Computed values

With r²SCAN+rVV10, we obtain for TlEuCl₃ (R-3c) a D_calc of 4.88 g/cm^3, a ΔE vs. competing phases of 71 meV atom⁻¹ and a cohesive energy of 3.85 eV per atom.
Calculations on Th(SO₄)(SeO₄) (I-4m2) with DFT-r2SCAN yield a D_calc of 5.10 g/cm^3 and a cohesive energy of 5.00 eV per atom.
As measured, KCu3S2 (CsAg3S2 type, C2/m) has a density of 4.46 g/cm³ (X-ray density, X-ray diffraction). With DFT-PBE, we obtain for KCu₃S₂ (P-3m1) (spin-restricted) a D_calc of 3.30 g/cm^3 and a cohesive energy of 3.45 eV per atom.
With r²SCAN+rVV10, we obtain for AuSbTe (C2/c) a D_calc of 9.09 g/cm^3, a ΔE vs. competing phases of -38 meV atom⁻¹ and a cohesive energy of 3.16 eV per atom.
Calculations on CuHS (P21/m) with DFT-r2SCAN yield a D_calc of 3.17 g/cm^3 and a cohesive energy of 3.18 eV per atom.
With DFT-r2SCAN, we obtain for NaLi₂Sb (Fm-3m) a D_calc of 3.34 g/cm^3, a ΔE vs. competing phases of -7 meV atom⁻¹ and a cohesive energy of 2.39 eV per atom.
With DFT-PBE, we obtain for Hf2NbN2 (I4/mmm) a D_calc of 11.80 g/cm^3, a ΔE vs. competing phases of 49 meV atom⁻¹, a cohesive energy of 7.35 eV per atom and a DOS at the Fermi level of 0.47 per eV per atom.
With DFT-r2SCAN, we obtain for CsSmSe2 (P63/mmc) a D_calc of 5.40 g/cm^3 and a ΔE vs. competing phases of -88 meV atom⁻¹.
With r²SCAN+rVV10, we obtain for TlAgTe (Pnma) a D_calc of 8.79 g/cm^3, a ΔE vs. competing phases of -15 meV atom⁻¹ and a cohesive energy of 2.92 eV per atom.
Experiment gives SnTe (Fm-3m) a density of 6.51 g/cm³ (NaCl structure) and a cohesive energy of 568 kJ/mol (heats of formation). Calculations on cubic SnTe with DFT-r2SCAN yield a D_calc of 6.33 g/cm^3, a ΔE vs. competing phases of -104 meV atom⁻¹ and a cohesive energy of 3.03 eV per atom.
With DFT-r2SCAN, we obtain for KTl₂ScF₆ (R-3) a D_calc of 5.56 g/cm^3, a ΔE vs. competing phases of -7 meV atom⁻¹ and a cohesive energy of 4.54 eV per atom.
Calculations on OsTa3Se2 (P4mm) with r²SCAN+rVV10 yield a D_calc of 13.34 g/cm^3, a ΔE vs. competing phases of 226 meV atom⁻¹, a cohesive energy of 6.93 eV per atom and a DOS at the Fermi level of 0.49 per eV per atom.
Calculations on IrZnGa2 (P42/mnm) with DFT-r2SCAN yield a D_calc of 9.40 g/cm^3, a ΔE vs. competing phases of -38 meV atom⁻¹, a cohesive energy of 4.00 eV per atom and a DOS at the Fermi level of 0.06 per eV per atom.
With DFT-r2SCAN, we obtain for Yb₂NiCu (Amm2) a D_calc of 9.50 g/cm^3, a ΔE vs. competing phases of 6 meV atom⁻¹, a cohesive energy of 3.39 eV per atom and a DOS at the Fermi level of 1.06 per eV per atom.
With DFT-r2SCAN, we obtain for NiRuAs₄ (C2/m) a D_calc of 7.62 g/cm^3 and a cohesive energy of 4.06 eV per atom.
Calculations on double perovskite Pr₂CoRuO₆ with r²SCAN+U yield a D_calc of 7.22 g/cm^3 and a ΔE vs. competing phases of -23 meV atom⁻¹.